First-principles data

1. B2NP [Pmn21], (100) surface, 10.0 Å film: r2SCAN ionization energy 5.54 eV
2. orthorhombic ordered Cd0.5Zn0.5O [Cmc21, #36], (010) surface, 12.6 Å film: HSE06 ionization energy 6.07 eV
3. Na2TlNbO4 [I-42m], (100) surface, 5.9 Å film: r2SCAN ionization energy 6.39 eV
4. orthorhombic Al2InP2Sb [Imm2, #44], (100) surface, 12.3 Å film: PBEsol+D3(BJ) ionization energy 4.83 eV
5. monoclinic SnPbSTe [P21/m, #11], (010) surface, 10.8 Å film: HSE06 ionization energy 4.71 eV
6. rhombohedral CuSr2O2Br [R-3m, #166], (11-20) surface, 8.0 Å film: HSE06 ionization energy 4.39 eV
7. hexagonal cesium vanadium trichloride, (11-20) surface, 7.2 Å film: r2SCAN (remark: not the ground state) ionization energy 3.55 eV
8. rock-salt barium polonide, (110) surface, 10.0 Å film: sX-LDA ionization energy 4.31 eV
9. monoclinic ordered Ga0.4Al0.6As [Cm, #8], (010) surface, 8.0 Å film: r2SCAN ionization energy 5.49 eV
10. orthorhombic ordered AlAs0.5Sb0.5 [Pmc21, #26], (010) surface, 21.7 Å film: HLE16 ionization energy 6.02 eV
11. orthorhombic Mg2BaS3 [Immm, #71], (010) surface, 10.3 Å film: r2SCAN ionization energy 5.10 eV
12. triclinic HgHI [P1, #1], two-dimensional (2D) nanosheet, 2 layers: PBEsol+D3 ionization energy 6.08 eV